Relaxed structures from a DFT study of an O vacancy near the interface of HfO2/SiO2 on Si(001)

They can include metastable forms and reference structures, such as a clean host or a free molecule. Learned potentials proposed many of the starting structures, and made any amorphous part.

A periodic cell (H4Hf33O129Si122, charge +2), relaxed in r2SCAN:
288
Lattice="10.8885 0 0 0 10.8885 0 1.0762 -0.3654 37.9438" pbc="T T T"
O 2.866 2.739 0.127
O 8.321 8.111 0.175
Si 9.463 9.267 0.233
Si 4.051 3.857 0.255
Si 1.605 1.742 0.399
Si 2.009 7.048 0.357
Si 4.109 9.389 0.387
Si 7.203 6.967 0.461
Si 7.521 1.803 0.566
Si 9.194 3.582 0.584
Si 0.247 8.152 1.529
Si 2.837 0.055 1.596
Si 5.683 2.787 1.649
Si 8.495 0.019 1.704
Si 3.042 5.464 1.703
Si 5.64 8.198 1.719
Si 0.111 2.771 1.841
Si 8.317 5.388 1.777
Si 4.277 1.382 2.959
Si 9.789 6.799 2.976
Si 1.535 9.538 2.978
Si 7.04 9.573 3.024
Si 6.936 4.113 3.143
Si 1.573 4.163 3.05
Si 4.351 6.81 3.106
Si 9.794 1.299 3.178
Si 5.638 0.031 4.372
Si 2.936 2.742 4.369
Si 8.357 2.712 4.432
Si 0.22 5.494 4.427
Si 2.919 8.196 4.374
Si 8.409 8.169 4.359
Si 5.651 5.474 4.524
Si 0.265 10.841 4.485
Si 4.292 9.549 5.748
Si 1.612 1.377 5.777
Si 6.988 1.368 5.768
Si 4.258 4.087 5.788
Si 9.741 4.097 5.762
Si 7.063 6.842 5.792
Si 1.574 6.85 5.766
Si 9.741 9.503 5.781
Si 8.367 0.001 7.11
Si 0.22 2.734 7.13
Si 5.643 2.735 7.134
Si 2.915 5.477 7.13
Si 5.667 8.197 7.134
Si 2.958 0.023 7.156
Si 8.398 5.455 7.159
Si 0.211 8.164 7.158
Si 4.319 1.385 8.516
Si 9.72 1.367 8.47
Si 1.567 4.121 8.486
Si 7.004 4.089 8.491
Si 4.299 6.815 8.485
Si 9.748 6.815 8.529
Si 1.575 9.534 8.491
Si 7.031 9.552 8.498
Si 11.06 -0.016 9.832
Si 2.959 2.79 9.84
Si 5.697 0.031 9.872
Si 8.35 2.712 9.857
Si 5.653 5.452 9.865
Si 11.102 5.45 9.886
Si 2.954 8.186 9.86
Si 8.371 8.182 9.882
Si 1.566 1.384 11.073
Si 9.687 4.093 11.194
Si 1.587 6.828 11.217
Si 6.992 6.823 11.225
Si 4.357 9.541 11.197
Si 7.029 1.364 11.289
Si 4.321 4.11 11.274
Si 9.708 9.543 11.268
Si 2.969 0.092 12.417
Si 11.064 2.661 12.442
Si 2.966 5.521 12.612
Si 8.343 5.468 12.59
Si 5.683 8.19 12.643
Si 11.111 8.179 12.589
Si 8.331 -0.034 12.707
Si 5.68 2.735 12.669
Si 1.528 4.051 13.714
Si 1.67 9.611 13.754
Si 4.282 1.318 13.943
Si 9.788 1.33 13.931
Si 9.736 6.822 13.944
Si 7.014 4.127 14.037
Si 4.249 6.929 14.05
Si 7.001 9.491 14.166
Si 2.621 2.529 15.079
Si 10.944 5.19 15.091
Si 0.559 0.19 15.182
Si 8.732 2.972 15.206
Si 3.275 8.779 15.242
Si 5.846 5.775 15.323
Si 5.095 10.411 15.262
Si 8.242 7.854 15.479
O 1.567 1.399 15.619
O 9.85 4.087 15.688
O 7.061 6.77 15.77
H 0.85 5.814 16.172
O 3.048 3.355 16.409
O 8.177 2.194 16.528
O 11.196 10.249 16.574
H 5.376 -0.044 16.661
O 5.095 5.43 16.725
O 2.481 8.649 16.701
O 8.905 8.111 16.965
Si 1.277 9.363 17.553
O 6.472 3.579 17.881
Si 7.848 2.737 18.019
Si 2.586 3.399 17.961
O 10.024 5.923 17.988
O 1.06 3.989 18.087
Si 5.303 4.669 18.127
Si 9.779 7.512 18.207
O 11.215 8.255 18.247
O 9.215 3.485 18.515
O 2.683 1.909 18.557
O 3.82 4.227 18.645
Si 10.493 4.508 18.65
O 1.962 10.27 18.703
O 7.421 1.535 18.985
O 5.938 5.597 19.296
Si 2.069 0.779 19.517
O 8.993 7.738 19.64
O 0.572 1.309 19.887
O 6.662 10.093 19.988
O 10.713 4.768 20.223
Si 7.532 0.564 20.255
O 9.131 0.276 20.416
Si 6.371 5.206 20.808
O 2.935 0.605 20.868
Si 10.387 1.053 21.039
O 7.815 4.551 21.089
Si 9.182 7.999 21.232
Hf 5.991 8.821 21.31
O 5.27 4.169 21.434
O 6.36 6.673 21.525
O 3.239 5.785 21.647
O 10.342 8.973 21.595
O 7.099 1.222 21.662
Hf 9.7 4.483 21.819
O 10.015 2.432 21.893
O 4.138 8.262 21.899
O 9.309 6.594 22.099
O 1.536 7.725 22.14
O 7.84 8.579 22.058
O 2.829 3.166 22.155
Si 3.868 4.387 22.169
O 11.037 0.301 22.326
Si 2.998 7.209 22.358
O 5.397 10.3 22.584
Hf 3.133 1.056 22.773
Hf 0.681 9.258 23.114
O 11.265 4.832 23.151
Hf 7.56 6.649 23.338
O 2.575 9.982 23.287
Hf 6.578 0.883 23.535
O 4.889 1.973 23.59
O 1.575 1.839 23.723
O 3.819 4.621 23.83
O 6.455 5.01 23.846
Hf 10.421 1.571 23.931
O 8.398 2.04 24.032
O 8.838 4.887 23.983
O 3.32 7.219 24.04
O 5.856 7.633 24.038
Hf 4.429 9.216 24.115
Hf 1.83 3.849 24.153
Hf 10.407 6.057 24.731
O 11.447 7.85 24.653
O 10.623 10.644 24.737
O 8.712 7.493 24.783
O 6.213 10.183 24.906
Hf 4.997 5.942 24.956
O 3.697 0.354 25.068
Hf 7.502 3.644 25.068
O 10.992 3.083 25.261
O 1.352 5.495 25.472
O 6.578 1.711 25.563
Hf 4.535 2.207 25.707
O 2.714 3.029 25.874
O 5.56 4.043 25.955
Hf 2.136 7.337 25.983
O 3.697 8.781 26.019
O 6.674 6.322 26.293
O 3.74 6.03 26.508
O 8.601 9.813 26.524
O 9.734 6.012 26.605
Hf 6.816 -0.196 26.756
Hf 8.282 7.639 26.766
Hf 10.523 10.448 26.779
O 1.453 0.801 26.881
O 1.257 9.138 26.857
Hf 3.013 10.478 26.898
O 7.931 3.76 27.036
O 9.924 1.49 27.057
Hf 0.958 2.747 27.134
O 4.702 0.875 27.349
O 6.489 8.861 27.562
Hf 6.444 5.018 27.839
O 9.94 7.963 28.013
O 1.892 6.913 28.051
O 7.281 1.196 28.223
O 10.415 3.953 28.19
O 2.337 3.75 28.296
Hf 8.922 2.511 28.39
Hf 3.309 5.533 28.5
O 5.109 3.627 28.581
O 7.971 6.18 28.563
Hf 9.915 5.877 28.744
O 5.154 6.432 28.841
O 2.759 9.689 28.85
O 10.604 10.354 28.881
Hf 11.694 8.529 28.966
Hf 5.555 1.757 29.228
O 0.856 1.912 29.386
Hf 5.748 8.355 29.389
O 5.37 10.475 29.678
O 3.669 1.471 29.889
O 11.04 6.956 30.099
Hf 2.34 2.977 30.201
O 9.192 1.909 30.308
O 2.816 5.128 30.365
O 7.367 8.228 30.364
Hf 3.534 10.326 30.533
Hf 10.898 0.481 30.605
O 9.534 4.64 30.732
O 4.382 8.466 30.893
O 0.946 9.373 30.878
O 5.921 2.479 31.21
Hf 7.973 3.177 31.529
O 1.928 0.843 31.616
O 1.065 3.664 31.696
Si 10.583 4.496 31.948
Si 7.704 8.383 31.936
O 3.559 3.403 32.001
O 7.049 4.901 32.027
Hf 11.165 7.858 32.132
O 9.17 7.826 32.181
O 9.866 0.081 32.276
O 2.392 7.206 32.267
O 7.454 9.92 32.355
Si 4.861 2.595 32.475
Hf 2.532 5.18 32.47
O 11.23 5.811 32.608
O 7.796 1.658 32.734
O 6.49 7.558 32.735
O 3.206 9.832 32.712
O 4.26 1.123 32.843
O 4.709 5.924 32.931
Si 8.413 0.19 32.977
Si 2.751 0.474 32.997
O 9.739 3.58 33.05
Hf 4.058 7.946 32.967
Si 6.364 5.906 33.063
O 5.46 3.3 33.818
O 11.179 8.719 33.913
O 1.934 0.776 34.317
O 2.422 5.187 34.425
O 7.189 5.798 34.469
O 8.297 0.009 34.598
Si 9.985 3.424 34.727
O 3.413 7.601 34.816
O 11.516 2.885 35.047
O 9.245 7.455 35.216
O 3.5 2.536 35.305
O 8.805 2.48 35.255
O 9.632 4.9 35.264
Si 10.738 8.134 35.344
Si 1.965 1.964 35.432
Si 5.129 2.782 35.351
Si 8.476 6.046 35.447
Si 2.427 6.446 35.439
O 6.209 1.55 35.494
Si 7.82 1.217 35.566
O 11.81 6.981 35.714
O 5.458 3.79 36.594
O 10.792 9.222 36.582
O 1.865 1.284 36.899
O 2.852 5.882 36.904
O 7.855 5.989 36.948
O 8.139 0.781 37.077
H 5.828 9.593 37.118
H 10.756 3.639 37.197
O 4.1 7.886 37.865

A periodic cell (H4Hf33O129Si122, charge -1, net moment 1 μB), relaxed in r2SCAN:
288
Lattice="10.8885 0 0 0 10.8885 0 1.0762 -0.3654 37.9438" pbc="T T T"
O 2.864 2.734 0.112
O 8.323 8.108 0.158
Si 4.043 3.858 0.288
Si 9.463 9.267 0.259
Si 1.607 1.737 0.419
Si 2.01 7.053 0.378
Si 4.109 9.387 0.421
Si 7.204 6.971 0.48
Si 7.517 1.801 0.578
Si 9.187 3.575 0.609
Si 0.245 8.151 1.539
Si 2.833 0.054 1.614
Si 8.49 0.017 1.713
Si 5.679 2.784 1.654
Si 3.035 5.466 1.718
Si 5.642 8.193 1.737
Si 8.309 5.388 1.787
Si 0.112 2.764 1.852
Si 4.275 1.383 2.979
Si 9.785 6.797 2.995
Si 1.532 9.536 2.998
Si 7.04 9.572 3.048
Si 1.567 4.161 3.073
Si 4.348 6.808 3.129
Si 9.791 1.294 3.194
Si 6.929 4.111 3.159
Si 5.634 0.03 4.379
Si 2.933 2.743 4.375
Si 8.353 2.709 4.427
Si 0.217 5.494 4.436
Si 2.915 8.194 4.377
Si 8.41 8.168 4.367
Si 5.648 5.473 4.532
Si 0.263 10.839 4.492
Si 1.612 1.376 5.789
Si 6.988 1.369 5.776
Si 4.255 4.084 5.802
Si 9.734 4.093 5.769
Si 7.063 6.841 5.804
Si 1.573 6.851 5.777
Si 4.287 9.546 5.76
Si 9.74 9.499 5.795
Si 8.366 0.002 7.101
Si 0.216 2.733 7.121
Si 5.642 2.732 7.128
Si 2.913 5.477 7.124
Si 5.664 8.196 7.128
Si 2.956 0.021 7.152
Si 8.397 5.452 7.154
Si 0.211 8.162 7.156
Si 4.318 1.384 8.518
Si 9.718 1.367 8.467
Si 1.563 4.121 8.482
Si 7.002 4.086 8.491
Si 4.295 6.816 8.485
Si 9.746 6.811 8.53
Si 1.574 9.532 8.494
Si 7.03 9.552 8.494
Si 11.058 -0.015 9.814
Si 8.35 2.713 9.838
Si 2.956 2.79 9.819
Si 5.649 5.451 9.846
Si 2.955 8.185 9.845
Si 5.697 0.027 9.856
Si 11.1 5.447 9.872
Si 8.37 8.183 9.861
Si 1.564 1.386 11.06
Si 9.685 4.089 11.185
Si 1.587 6.826 11.208
Si 6.992 6.822 11.209
Si 4.358 9.538 11.191
Si 7.03 1.364 11.275
Si 4.318 4.109 11.259
Si 9.706 9.543 11.254
Si 2.969 0.092 12.383
Si 11.063 2.66 12.414
Si 5.678 2.735 12.638
Si 2.967 5.518 12.591
Si 8.342 5.468 12.554
Si 5.682 8.183 12.616
Si 11.11 8.181 12.563
Si 8.333 -0.034 12.682
Si 1.528 4.045 13.698
Si 1.67 9.616 13.733
Si 4.277 1.321 13.916
Si 9.787 1.333 13.915
Si 9.732 6.822 13.919
Si 7.015 4.129 14.009
Si 4.253 6.925 14.038
Si 7.003 9.485 14.142
Si 0.56 0.194 15.149
Si 2.621 2.522 15.051
Si 10.935 5.187 15.056
Si 8.729 2.981 15.169
Si 3.279 8.781 15.205
Si 5.091 10.405 15.219
Si 5.854 5.77 15.294
Si 8.239 7.851 15.446
O 1.57 1.397 15.615
O 9.843 4.092 15.684
O 7.06 6.769 15.77
H 0.833 5.813 16.144
O 3.053 3.337 16.399
O 8.166 2.211 16.505
H 5.366 -0.052 16.623
O 11.195 10.259 16.559
O 5.126 5.4 16.713
O 2.489 8.66 16.683
O 8.905 8.107 16.947
Si 1.282 9.371 17.521
Si 2.587 3.395 17.942
O 6.464 3.543 17.936
Si 7.859 2.724 18.003
O 10.026 5.927 17.999
O 1.063 3.988 18.081
Si 5.308 4.657 18.12
Si 9.783 7.521 18.184
O 11.221 8.261 18.226
O 9.219 3.482 18.508
O 2.675 1.914 18.57
O 3.817 4.226 18.634
Si 10.496 4.506 18.639
O 1.957 10.271 18.693
O 7.476 1.494 18.959
O 5.934 5.589 19.297
Si 2.062 0.773 19.514
O 9.007 7.758 19.629
O 11.449 1.293 19.892
O 6.667 10.083 19.991
O 10.717 4.75 20.218
Si 7.536 0.557 20.255
O 9.128 0.259 20.468
Si 6.378 5.197 20.805
O 2.924 0.6 20.87
Si 10.393 1.045 21.062
O 7.822 4.542 21.089
Si 9.192 8 21.223
Hf 5.996 8.808 21.312
O 5.275 4.166 21.442
O 6.373 6.667 21.519
O 7.071 1.234 21.642
O 10.355 8.964 21.608
O 3.247 5.775 21.667
Hf 9.714 4.479 21.823
O 10.03 2.429 21.908
O 4.143 8.248 21.895
O 9.314 6.589 22.079
O 7.85 8.576 22.055
O 2.838 3.16 22.171
Si 3.879 4.38 22.193
O 1.543 7.711 22.159
O 11.055 0.297 22.342
Si 3.007 7.2 22.376
O 5.399 10.288 22.577
Hf 3.132 1.049 22.779
Hf 0.686 9.249 23.134
O 11.281 4.827 23.156
Hf 7.577 6.643 23.337
O 2.581 9.97 23.289
Hf 6.577 0.874 23.528
O 4.89 1.965 23.579
O 1.585 1.832 23.741
O 6.464 5.011 23.831
O 3.833 4.614 23.852
Hf 10.431 1.56 23.962
O 8.405 2.01 24.016
O 8.852 4.881 23.968
O 5.874 7.628 24.044
O 3.339 7.221 24.052
Hf 4.436 9.211 24.125
Hf 1.84 3.844 24.182
Hf 10.42 6.045 24.745
O 11.458 7.841 24.669
O 10.629 10.622 24.74
O 8.729 7.472 24.785
O 6.22 10.171 24.889
Hf 7.499 3.627 25.042
Hf 5.032 5.935 24.986
O 3.708 0.345 25.06
O 10.996 3.086 25.27
O 6.578 1.695 25.545
O 1.371 5.495 25.48
Hf 4.536 2.202 25.712
O 2.717 3.022 25.899
O 5.574 4.023 25.945
Hf 2.152 7.334 26.011
O 3.711 8.787 26.031
O 6.703 6.285 26.307
O 3.754 6.034 26.511
O 8.597 9.793 26.524
O 9.768 6.007 26.617
Hf 6.808 -0.222 26.755
Hf 8.293 7.612 26.782
Hf 10.513 10.451 26.799
O 1.452 0.795 26.854
O 1.272 9.138 26.872
Hf 3.013 10.486 26.909
O 7.977 3.773 26.959
O 9.917 1.48 27.053
Hf 0.937 2.735 27.173
O 4.702 0.891 27.346
O 6.489 8.836 27.554
Hf 6.502 4.946 27.891
O 9.963 7.962 28.02
O 1.951 6.93 28.078
O 7.291 1.157 28.182
O 10.399 3.938 28.213
O 2.292 3.789 28.312
Hf 8.865 2.52 28.413
O 5.007 3.675 28.534
Hf 3.37 5.51 28.507
O 7.995 6.219 28.554
Hf 9.923 5.864 28.768
O 5.207 6.42 28.849
O 2.767 9.738 28.87
O 10.615 10.353 28.882
Hf 11.709 8.526 28.98
Hf 5.625 1.853 29.225
O 0.931 1.884 29.348
Hf 5.77 8.346 29.392
O 5.418 10.495 29.668
O 3.73 1.512 29.913
O 11.059 6.945 30.106
Hf 2.369 2.981 30.203
O 9.287 1.917 30.291
O 2.9 5.127 30.384
O 7.385 8.227 30.371
Hf 3.603 10.374 30.527
Hf 10.906 0.505 30.595
O 9.516 4.678 30.735
O 4.402 8.482 30.885
O 0.914 9.371 30.888
O 5.853 2.557 31.226
Hf 7.903 3.229 31.395
O 1.942 0.863 31.61
O 1.046 3.698 31.636
Si 7.709 8.406 31.944
Si 10.562 4.505 31.95
O 7.049 4.948 32.014
O 3.493 3.394 32.076
Hf 11.161 7.876 32.148
O 9.169 7.84 32.197
O 9.872 0.101 32.27
O 2.387 7.222 32.258
O 7.459 9.948 32.329
Si 4.831 2.624 32.513
Hf 2.496 5.194 32.466
O 7.784 1.694 32.617
O 11.225 5.818 32.611
O 6.494 7.592 32.75
O 3.219 9.849 32.697
Si 8.403 0.247 32.931
O 4.27 1.13 32.861
O 4.717 5.949 32.937
Si 2.756 0.487 32.995
Hf 4.055 7.955 32.962
O 9.765 3.589 33.061
Si 6.371 5.934 33.069
O 5.445 3.331 33.845
O 11.182 8.735 33.926
O 1.936 0.784 34.315
O 2.432 5.213 34.421
O 7.2 5.818 34.471
O 8.268 0.075 34.552
Si 9.987 3.443 34.727
O 3.41 7.625 34.81
O 11.514 2.886 35.059
O 8.787 2.517 35.244
O 9.248 7.47 35.218
O 3.49 2.549 35.311
O 9.643 4.921 35.27
Si 1.961 1.962 35.447
Si 5.117 2.809 35.38
Si 2.435 6.464 35.448
Si 10.741 8.149 35.362
O 6.2 1.577 35.508
Si 8.482 6.06 35.461
Si 7.813 1.251 35.568
O 11.813 6.99 35.71
O 5.444 3.814 36.618
O 10.798 9.23 36.598
O 1.87 1.271 36.904
O 2.859 5.9 36.907
O 7.854 6 36.954
O 8.155 0.794 37.064
H 10.736 3.623 37.213
H 5.832 9.595 37.151
O 4.104 7.888 37.871

A periodic cell (H4Hf33O129Si122), relaxed in r2SCAN:
288
Lattice="10.8885 0 0 0 10.8885 0 1.0762 -0.3654 37.9438" pbc="T T T"
O 2.863 2.734 0.129
O 8.318 8.112 0.173
Si 9.461 9.269 0.243
Si 4.042 3.858 0.272
Si 1.6 1.737 0.406
Si 2.006 7.049 0.359
Si 4.105 9.389 0.401
Si 7.199 6.97 0.465
Si 7.516 1.8 0.555
Si 9.188 3.579 0.588
Si 0.243 8.149 1.524
Si 2.831 0.053 1.6
Si 5.679 2.783 1.64
Si 8.488 0.02 1.698
Si 3.033 5.466 1.704
Si 5.636 8.195 1.721
Si 0.106 2.767 1.84
Si 8.309 5.387 1.774
Si 4.275 1.38 2.963
Si 9.784 6.796 2.979
Si 1.531 9.533 2.983
Si 7.036 9.573 3.029
Si 6.931 4.107 3.144
Si 1.565 4.161 3.057
Si 4.346 6.807 3.113
Si 9.787 1.296 3.179
Si 5.632 0.028 4.37
Si 2.931 2.741 4.364
Si 8.352 2.709 4.427
Si 0.215 5.493 4.426
Si 2.914 8.192 4.372
Si 8.405 8.168 4.355
Si 5.648 5.47 4.52
Si 0.259 10.839 4.481
Si 1.608 1.375 5.778
Si 6.983 1.365 5.771
Si 4.253 4.084 5.791
Si 9.736 4.094 5.764
Si 1.569 6.848 5.771
Si 7.059 6.839 5.794
Si 4.287 9.545 5.753
Si 9.736 9.5 5.784
Si 8.363 -0.001 7.105
Si 0.215 2.73 7.123
Si 5.638 2.732 7.129
Si 2.911 5.474 7.125
Si 5.663 8.193 7.129
Si 2.953 0.02 7.151
Si 8.394 5.452 7.154
Si 0.206 8.162 7.154
Si 4.315 1.382 8.518
Si 9.717 1.363 8.47
Si 1.562 4.118 8.486
Si 7 4.085 8.492
Si 4.294 6.811 8.486
Si 9.745 6.81 8.531
Si 1.57 9.531 8.493
Si 7.028 9.549 8.498
Si 11.057 -0.018 9.827
Si 8.347 2.709 9.848
Si 2.955 2.787 9.833
Si 5.694 0.027 9.865
Si 5.649 5.448 9.858
Si 11.098 5.445 9.882
Si 2.95 8.182 9.854
Si 8.367 8.179 9.875
Si 1.562 1.383 11.073
Si 9.683 4.087 11.195
Si 1.584 6.823 11.218
Si 6.989 6.818 11.224
Si 4.353 9.539 11.198
Si 7.026 1.361 11.287
Si 4.317 4.107 11.272
Si 9.706 9.539 11.267
Si 2.966 0.089 12.406
Si 11.06 2.659 12.434
Si 2.964 5.517 12.607
Si 8.339 5.463 12.58
Si 5.679 8.185 12.634
Si 11.109 8.176 12.582
Si 8.329 -0.036 12.699
Si 5.677 2.731 12.661
Si 1.527 4.043 13.716
Si 1.667 9.61 13.753
Si 4.278 1.315 13.938
Si 9.784 1.328 13.932
Si 9.732 6.818 13.94
Si 7.011 4.123 14.036
Si 4.251 6.922 14.053
Si 7 9.485 14.161
Si 2.621 2.521 15.074
Si 10.937 5.184 15.081
Si 0.556 0.187 15.172
Si 8.727 2.97 15.196
Si 3.276 8.776 15.231
Si 5.092 10.403 15.249
Si 5.846 5.769 15.319
Si 8.239 7.849 15.469
O 1.566 1.393 15.621
O 9.844 4.085 15.688
O 7.057 6.767 15.774
H 0.84 5.81 16.164
O 3.047 3.342 16.412
O 8.175 2.19 16.524
H 5.368 -0.051 16.65
O 11.193 10.25 16.572
O 5.103 5.418 16.728
O 2.485 8.655 16.697
O 8.906 8.104 16.958
Si 1.278 9.365 17.546
O 6.47 3.562 17.891
Si 7.852 2.726 18.017
Si 2.583 3.391 17.962
O 10.023 5.92 17.995
O 1.06 3.986 18.089
Si 5.306 4.658 18.131
Si 9.78 7.511 18.202
O 11.219 8.25 18.236
O 9.216 3.479 18.512
O 2.674 1.905 18.569
O 3.82 4.219 18.644
Si 10.493 4.504 18.655
O 1.956 10.268 18.705
O 7.434 1.515 18.978
O 5.94 5.582 19.302
Si 2.063 0.773 19.529
O 8.996 7.748 19.634
O 0.564 1.297 19.897
O 6.662 10.083 19.991
O 10.714 4.757 20.227
Si 7.529 0.557 20.261
O 9.127 0.271 20.437
Si 6.378 5.198 20.816
O 2.929 0.597 20.878
Si 10.385 1.048 21.06
O 7.821 4.539 21.088
Si 9.188 8 21.23
Hf 5.992 8.813 21.322
O 5.274 4.166 21.443
O 6.374 6.67 21.521
O 10.357 8.964 21.591
O 7.081 1.223 21.655
O 3.245 5.773 21.666
Hf 9.708 4.478 21.837
O 10.022 2.43 21.905
O 4.139 8.246 21.889
O 9.31 6.59 22.085
O 7.85 8.582 22.06
O 2.839 3.157 22.172
Si 3.877 4.379 22.196
O 1.54 7.709 22.155
O 11.035 0.293 22.341
Si 3.004 7.199 22.374
O 5.388 10.293 22.581
Hf 3.136 1.048 22.792
Hf 0.681 9.247 23.129
O 11.28 4.828 23.156
Hf 7.573 6.647 23.345
O 2.574 9.968 23.289
Hf 6.575 0.872 23.54
O 4.892 1.969 23.585
O 1.578 1.829 23.737
O 6.462 5.013 23.831
O 3.829 4.615 23.853
Hf 10.425 1.556 23.964
O 8.401 2.013 24.019
O 8.849 4.881 23.967
O 3.336 7.221 24.05
O 5.87 7.63 24.043
Hf 4.429 9.21 24.127
Hf 1.836 3.841 24.181
Hf 10.418 6.045 24.747
O 11.455 7.839 24.664
O 10.624 10.618 24.738
O 8.728 7.474 24.788
O 6.215 10.168 24.893
Hf 7.497 3.628 25.045
Hf 5.028 5.935 24.985
O 3.703 0.347 25.055
O 10.992 3.086 25.268
O 1.369 5.493 25.48
O 6.577 1.694 25.552
Hf 4.535 2.205 25.716
O 2.713 3.019 25.897
O 5.57 4.023 25.945
Hf 2.148 7.334 26.009
O 3.706 8.787 26.031
O 6.7 6.282 26.306
O 3.751 6.035 26.511
O 8.593 9.79 26.525
O 9.764 6.002 26.617
Hf 6.804 -0.228 26.759
Hf 8.288 7.61 26.783
Hf 10.508 10.447 26.795
O 1.445 0.793 26.852
O 1.267 9.136 26.869
Hf 3.007 10.486 26.906
O 9.91 1.477 27.047
O 7.971 3.77 26.964
Hf 0.932 2.734 27.169
O 4.694 0.889 27.345
O 6.486 8.829 27.553
Hf 6.496 4.945 27.892
O 9.959 7.958 28.02
O 1.942 6.926 28.075
O 7.285 1.152 28.187
O 10.394 3.933 28.213
O 2.287 3.786 28.31
Hf 8.863 2.514 28.408
O 5 3.669 28.53
Hf 3.363 5.507 28.502
O 7.992 6.21 28.556
Hf 9.921 5.861 28.764
O 5.201 6.415 28.848
O 2.761 9.733 28.865
O 10.609 10.35 28.88
Hf 11.705 8.524 28.974
Hf 5.617 1.849 29.22
O 0.925 1.881 29.347
Hf 5.765 8.341 29.39
O 5.409 10.487 29.662
O 3.725 1.507 29.913
O 11.054 6.945 30.107
Hf 2.364 2.977 30.197
O 9.278 1.913 30.289
O 2.894 5.125 30.381
O 7.382 8.221 30.368
Hf 3.595 10.367 30.52
Hf 10.902 0.502 30.59
O 9.511 4.673 30.733
O 4.396 8.476 30.884
O 0.915 9.369 30.884
O 5.853 2.547 31.222
Hf 7.901 3.226 31.389
O 1.938 0.86 31.61
O 1.044 3.695 31.635
Si 10.56 4.502 31.945
Si 7.704 8.405 31.939
O 7.045 4.943 32.011
O 3.493 3.392 32.071
Hf 11.156 7.871 32.135
O 9.164 7.842 32.202
O 9.868 0.096 32.268
O 2.383 7.22 32.257
O 7.451 9.948 32.323
Si 4.829 2.62 32.505
Hf 2.494 5.192 32.456
O 7.783 1.696 32.623
O 11.221 5.816 32.608
O 6.49 7.59 32.747
O 3.217 9.847 32.697
Si 8.399 0.244 32.922
O 4.266 1.13 32.868
O 4.713 5.945 32.935
Si 2.753 0.484 32.991
Hf 4.052 7.953 32.953
O 9.764 3.586 33.059
Si 6.366 5.932 33.061
O 5.443 3.328 33.839
O 11.188 8.727 33.922
O 1.934 0.781 34.314
O 2.423 5.205 34.417
O 8.265 0.068 34.546
O 7.197 5.815 34.465
Si 9.984 3.44 34.718
O 3.408 7.621 34.81
O 11.51 2.885 35.062
O 8.789 2.513 35.249
O 9.249 7.467 35.223
O 3.488 2.548 35.321
O 9.64 4.915 35.272
Si 1.958 1.962 35.437
Si 5.115 2.806 35.367
Si 8.48 6.056 35.447
Si 2.432 6.46 35.435
Si 10.743 8.143 35.351
O 6.198 1.577 35.51
Si 7.811 1.247 35.552
O 11.814 6.99 35.725
O 5.441 3.811 36.611
O 10.792 9.229 36.59
O 1.864 1.273 36.901
O 2.861 5.89 36.898
O 7.851 5.998 36.947
O 8.151 0.787 37.053
H 5.828 9.597 37.133
H 10.751 3.634 37.203
O 4.098 7.889 37.868
